DFT results

formula	symmetry	functional	remark	result
KAgZn3SO3	Cm, #8	SOGGA	doubtful	hole mass (harmonic mean over directions) 0.520 m_e
Sc2CdO4	R3m	PBEsol	-	hole mass (harmonic mean over directions) 1.319 m_e; shear modulus (Hill average) 34.28 GPa; Young's modulus (Hill average) 95.65 GPa; elastic constant C11 219.4 GPa; elastic constant C12 142.1 GPa
TlMgZnBO3Br2	R3	mBEEF	-	hole mass (harmonic mean over directions) 2.970 m_e
HfPtS3Se	Cm, #8	TM	doubtful	hole mass (harmonic mean over directions) 0.468 m_e
K2Ca2AsP	P-4m2, #115	TASK	doubtful	hole mass (harmonic mean over directions) 1.821 m_e
SrSbO2Cl	Cmcm, #63	GAM	-	hole mass (harmonic mean over directions) 2.776 m_e; shear modulus (Hill average) 17.55 GPa; Young's modulus (Hill average) 46.40 GPa; Poisson's ratio (Hill average) 0.322; longitudinal speed of sound in a polycrystal 3.820 km/s; transverse speed of sound in a polycrystal 1.957 km/s
KCuS	P63/mmc	LMBJ	-	hole mass (harmonic mean over directions) 0.544 m_e
Na2H2S	C2/c, #15	PBEsol	doubtful	hole mass (harmonic mean over directions) 2.798 m_e
Sc2InGaN4	R-3m, #166	PBEsol	-	hole mass (harmonic mean over directions) 0.611 m_e; shear modulus (Hill average) 99.61 GPa; Young's modulus (Hill average) 257.4 GPa; elastic constant C11 388.8 GPa; elastic constant C12 137.9 GPa
CaSb2SnO6	R3, #146	PBEsol	doubtful	hole mass (harmonic mean over directions) 8.726 m_e
Sr4HfPbO8	P2/m	LDA	-	hole mass (harmonic mean over directions) 2.451 m_e
HgZn2Se3	Imm2, #44	MGGAC	-	hole mass (harmonic mean over directions) 0.334 m_e
CaMgSn2O6	Imm2, #44	LDA	doubtful	hole mass (harmonic mean over directions) 1.784 m_e
NaBaAgSnTeS3	P1, #1	r2SCAN	-	hole mass (harmonic mean over directions) 0.948 m_e; highest zone-centre vibration of the computed cell 344.2 cm⁻¹
Zn3S2Te	I-4m2, #119	GLLB-SC	doubtful	hole mass (harmonic mean over directions) 0.499 m_e
HfZrTiTeS5	P1, #1	HSE06+D3(BJ)	-	hole mass (harmonic mean over directions) 0.385 m_e; energy of mixing from HfZrTiS6 and HfZrTiTe6 in the R3 structure 16.23 meV/atom
Cs2BiOF5	I4mm, #107	AM05	doubtful	hole mass (harmonic mean over directions) 3.431 m_e
Ba4As2ClBr	P2/m, #10	HSE12s	doubtful	hole mass (harmonic mean over directions) 1.345 m_e
Cd2I3Cl3	C2	N12	doubtful	hole mass (harmonic mean over directions) 3.488 m_e
BaSrMg3O5	Imm2, #44	r2SCAN	-	hole mass (harmonic mean over directions) 0.893 m_e; highest zone-centre vibration of the computed cell 614.8 cm⁻¹
YSc2In3Te6	C2/m, #12	mTASK	-	hole mass (harmonic mean over directions) 0.147 m_e
SrScAlTeSe3	Aem2, #39	mTASK	-	hole mass (harmonic mean over directions) 0.730 m_e
ordered Cd0.75Zn0.25Te	Pm, #6	PBEsol	-	hole mass (harmonic mean over directions) 0.178 m_e; shear modulus (Hill average) 15.48 GPa; Young's modulus (Hill average) 41.44 GPa; Poisson's ratio (Hill average) 0.339; longitudinal speed of sound in a polycrystal 3.299 km/s; transverse speed of sound in a polycrystal 1.629 km/s
Cd4BeS5	I-4m2	PBEsol	-	hole mass (harmonic mean over directions) 0.336 m_e; shear modulus (Hill average) 21.44 GPa; Young's modulus (Hill average) 58.08 GPa; elastic constant C11 97.14 GPa; elastic constant C12 38.58 GPa